HSE06 run on CaAu3Si (I4mm) (remark: doubtful: it relaxed to a cell whose proportions differ from the given one's by over 8%) finished: volume = 20.6 Å^3/atom
PET-OMAD-S (machine-learned potential) run on AgCd2InSe4 (I-42m) (remark: without LO-TO splitting) finished: highest phonon wavenumber at q = 0 (without LO–TO splitting) = 201 1/cm
PBEsol run on MgCu₂I₄ (I-42m, tetragonal) finished: enthalpy of formation = -0.66 eV atom⁻¹
MACE-MPA-0+D3(BJ) (machine-learned potential) run on alpha-Bi₂SeO₅, uniaxially strained by +1.6% along [001] (remark: without LO-TO splitting) finished: highest phonon wavenumber at q = 0 (without LO–TO splitting) = 772 1/cm
r²SCAN run on ordered LiTaSe₀.₅S₁.₅ (P3m1, trigonal), +1.5% uniaxial deformation along [1-100], cell otherwise fixed finished: average nearest-neighbor distance = 2.526 Å, shortest bond length from Se to its first coordination sphere = 2.596 Å, longest center-to-vertex distance in the Se coordination polyhedron = 2.681 Å
HSEsol+SOC run on Al₂CuPt₃ (P4/mmm, tetragonal) finished: theoretical E_gap = 0.00 eV
r²SCAN run on BiIn₂SbSe₄ (P2/m, monoclinic) finished: enthalpy of formation = -0.37 eV atom⁻¹
LDA run on YZn (Pm-3m, cubic), fixed MgY cell (remark: without LO-TO splitting) finished: highest phonon wavenumber at q = 0 (without LO–TO splitting) = 88 1/cm
r²SCAN run on SnSrK₂S₄ (I-42m, tetragonal) finished: m_e* = 0.43 m_0
r²SCAN run on IrRbCs₂O₆ (Fm-3m, cubic) (remark: doubtful) finished: directional harmonic mean hole mass ⟨1/m_h*⟩⁻¹ = 6.162 m_0
r2SCAN+D3(BJ) run on zirconium ditelluride (ZrTe₂) (R-3m, rhombohedral), (0001) in-plane biaxial strain of -1% finished: perpendicular strain ε_⊥ along the (0001) normal = 0.457 %
PBEsol run on CuMg₂Ba (R3m, rhombohedral), fixed BaMg₂Au cell finished: basal-plane resistivity scaling figure of merit (ρ_0λ) = 12.90 10⁻¹⁶ Ω m², ρ_0λ along c = 24.59 10⁻¹⁶ Ω m²
MS2 run on rock-salt CaO (Fm-3m), +4.5% shear strain between [110] and [001] finished: strain energy = 7.060 meV atom⁻¹, tangential stress = 3.548 GPa
HSE03 run on HfTi₂CN₂ (Imm2, orthorhombic) finished: theoretical E_gap = 0.00 eV
LDA run on SnCu₄ (I4/m, tetragonal), (001) in-plane biaxial strain of -1.6% finished: N(E) within ~0.2 eV of E_F = 0.266 states/eV per atom
HSE06 run on NiAuFe (I4mm, tetragonal) finished: elastic constant C13 = 89.00 GPa, elastic constant C33 = 167.0 GPa, elastic constant C44 = 54.95 GPa, max. atomic spin moment m_s = 3.368 μB, Hill-averaged Poisson ratio = 0.326, aggregate compressional wave velocity V_P = 3.976 km/s
r²SCAN run on KCu3O2 (P2) (remark: doubtful) finished: directional harmonic mean hole mass ⟨1/m_h*⟩⁻¹ = 2.270 m_0
MACE-MPA-0 (machine-learned potential) run on LaPtBN (P4/nmm) finished: volume = 14.7 Å^3/atom
r2SCAN+D3(BJ)+SOC run on ordered Sc₀.₃₇₅In₀.₃₇₅Ga₀.₂₅N (P2/m, monoclinic), (010) in-plane biaxial strain of +2.4% finished: strain energy = 16.65 meV atom⁻¹, ⟨σ_∥⟩ (tension positive) = 9.497 GPa
r²SCAN run on GaBiAg₂S₄ (I-4, tetragonal) finished: softest optical mode frequency at q = 0 (negative if unstable) = 19.19 1/cm, average high-frequency dielectric constant = 7.173, n_avg (long-wavelength limit, mean over directions) = 2.678
PET-OMat-S+D3(BJ) (machine-learned potential) run on BaTiNb2O8 (P-3m1), +1.5% uniaxial strain along [11-20] finished: strain energy = 0.981 meV atom⁻¹, σ (uniaxial, tension positive) = 1.227 GPa
HSE06 run on Al₂ZnCoY (I4mm, tetragonal) (remark: without LO-TO splitting) finished: highest phonon wavenumber at q = 0 (without LO–TO splitting) = 343 1/cm
PBEsol run on SrCF (C2/m, monoclinic) finished: static dielectric constant ε_0 = 7.9
PET-OMat-S (machine-learned potential) run on ordered Hf₀.₅Ti₂.₅Fe₂Ni (I4/mmm, tetragonal) finished: bulk modulus K = 160 GPa